Calculated properties

We ran DFT (r2SCAN) on Ga1 Sb1 Ta6 (Pm-3) and found that its theoretical band gap with spin-orbit coupling is 0.00 eV.

We ran hybrid DFT (HSE06) on Bi2 Rb2 S1 Sc2 (I4/mmm) and found that its theoretical band gap with spin-orbit coupling is 0.00 eV.

When AcPtSn2 (Cmcm) is calculated with DFT (r2SCAN), the theoretical band gap with spin-orbit coupling is 0.00 eV.

We ran DFT (r2SCAN) on Pt2O2F3 (C2/c) and found that its theoretical band gap with spin-orbit coupling is 0.00 eV.

We ran DFT (r2SCAN) on Ba2Pd6AuB (R-3m) and found that its theoretical band gap with spin-orbit coupling is 0.00 eV.

We ran DFT (r2SCAN) on Ga1 Pt1 Sr1 Zn1 (R3m) and found that its theoretical band gap with spin-orbit coupling is 0.00 eV.

We ran r²SCAN+rVV10 on Bi2 C1 La2 Y2 (I4/mmm) and found that its theoretical band gap with spin-orbit coupling is 0.00 eV.

When Fe2 Ir1 Pt1 (I4/mmm) is calculated with DFT (r2SCAN), the theoretical band gap with spin-orbit coupling is 0.00 eV.